Compound  Space group  System  Method  Remark  Result  measured
ZrHf2N2  No. 160  -  PBEsol  -  density of electronic states g(E) within roughly 0.2 eV on either side of the Fermi level 0.687 states/eV per atom; G_Hill 42.57 GPa; modulus of elasticity (Hill average) 119.3 GPa; c11 353.1 GPa; c12 96.65 GPa; c13 135.2 GPa  -
VTe2H  R3m  sheet, 1 layer  HSE06+D3  -  electron effective mass 0.48 m0  -
V4N2PAs(11-20) surface  No. 187  6.0 Å thick layer  optB88-vdW  doubtful: it includes the strain energy of another functional's geometry  surface energy 1.84 J m-2  -
scheelite-type VLuO4  -  substitutional Ge on the O site, 1 of 16 replaced  PBEsol  -  total spin moment m_s of the cell 2 Bohr magnetons  -
AuPt2CaO6  No. 12  -  mBEEF  -  density of electronic states g(E) within roughly 0.4 eV on either side of the Fermi level 0.249 states/eV per atom  -
BrI  No. 63  -  PBEsol+D3(BJ)  -  electron effective mass 0.65 m0  -
TaHf2Se4Te2  No. 156  -  r2SCAN+D3(BJ)  -  a-axis lattice constant 3.733 Å; c 19.28 Å  -
H4NI  No. 129  neutral vacancy on the I sublattice, cell size N_atoms = 48  rVV10  -  total spin moment m_s of the cell 0.926 Bohr magnetons; largest on-site spin moment 0.019 Bohr magnetons  -
1T-NbSe2  -  -  rVV10  -  density of electronic states g(E) within roughly 0.4 eV on either side of the Fermi level 0.568 states/eV per atom  -
purple plague (Al2Au)  -  substitutional vanadium on the Au site, 1 of 8 replaced  BEEF-vdW  doubtful: it includes the strain energy of another functional's geometry  substitution energy E_sub 2.21 eV  -
AlIn5N3P3  No. 156  neutral F interstitial, 36-atom cell, chemical potentials of the pure elements  PBEsol  -  ΔE_f -1.88 eV  -
HfY5P6  No. 12  substitutional As on the P site (site 1 of 2), 1 of 18 replaced  HSE06  -  density of electronic states g(E) within roughly 0.4 eV on either side of the Fermi level 0.149 states/eV per atom  -
NaCl-type GaTe  -  substitutional Sn on the Ga site, 1 of 27 replaced  r2SCAN+SOC  doubtful  density of electronic states g(E) within roughly 0.4 eV on either side of the Fermi level 0.474 states/eV per atom  -
Al4Ni2CoTi  No. 123  substitutional Hf on the Ti site, 1 of 4 replaced  MS0  doubtful: it includes the strain energy of another functional's geometry  substitution energy E_sub 0.40 eV  -
AgBO2  C2/c  -  HSE06  -  calculated band-gap energy 3.27 eV  -
Au4Pd3  No. 71  neutral vacancy on the Pd sublattice (next to 9 Au and 3 Pd), cell size N_atoms = 35  TM  -  density of electronic states g(E) within roughly 0.4 eV on either side of the Fermi level 0.687 states/eV per atom  -
Rh3Pt7  -  (100) film, about 14 Å thick ({110} on the underlying cubic axes), with Ru for the outermost Pt  PBEsol  -  calculated band-gap energy 0.00 eV  -
perovskite TiMnO3  -  -  r²SCAN  not the ground state  a-axis lattice constant 5.338 Å; unit cell dimension b 7.490 Å; c 5.148 Å; D_calc 4.866 g cm⁻³; mean nearest-neighbor separation 1.993 Å; min. internuclear distance 1.959 Å  TiMnO3 (pyrophanite, R-3): density = 4.54 g/cm³ (specific gravity of mineral)
PdHfGe  No. 157  substitutional Bi on the Ge site (next to 6 Hf and 3 Pd), 1 of 9 replaced  optPBE-vdW  -  density of electronic states g(E) within roughly 0.4 eV on either side of the Fermi level 0.369 states/eV per atom  -
scheelite WSrO4  -  substitutional Hf on the W site, 12.5% Hf substitution  r2SCAN+rVV10  -  total spin moment m_s of the cell 2 Bohr magnetons; largest on-site spin moment 0.403 Bohr magnetons  -
AlCr  No. 227  neutral vacancy on the Cr sublattice, cell size N_atoms = 32  r²SCAN  doubtful: the moment doesn't fit the electron count, so bands are partly filled on this k-mesh  total spin moment m_s of the cell 4.88 Bohr magnetons; largest on-site spin moment 3.204 Bohr magnetons  -
La2Cu2GeSn  P-6m2  (11-20) surface, 4.4 Å film  r²SCAN  -  ionization potential (IP) 3.64 eV  -
IrHf2Si2  No. 127  -  r²SCAN  -  a-axis lattice constant 6.227 Å; c 4.163 Å; D_calc 12.45 g cm⁻³; mean nearest-neighbor separation 2.518 Å; min. internuclear distance 2.378 Å  -
Si2GeN4  P21/m  (010) surface, 4.4 Å film  rSCAN  -  electron affinity (EA) 5.24 eV  -